Within r2SCAN molecular dynamics, the recoil ejection of O from the surface of Ir(111), with a quarter layer of O in fcc hollows (2×2) (O recoil perpendicular to and away from the surface, outermost site, 3 O–Ir surface bonds, cell area 1.02 nm², 0 K) (remark: not checked against measurements) is found to have an outward kinetic energy left to the O once it has escaped (estimated after a recoil of 4.96 eV) of 0.13 eV and an outward kinetic energy left to the O once it has escaped (estimated after a recoil of 7.01 eV) of 2.19 eV. The recoil ejection of O from the surface of bare hexagonal La2O3(0001) (kick along the outward normal to the O atom, which has 3 O-La bonds to the surface and is outermost, 1.20 nm² cell at 0 K) was studied in r2SCAN molecular dynamics (remark: not checked against measurements), where its outward kinetic energy left to the O once it has escaped (estimated after a recoil of 10.56 eV) equals 0.45 eV and its outward kinetic energy left to the O once it has escaped (estimated after a recoil of 13.87 eV) equals 3.82 eV.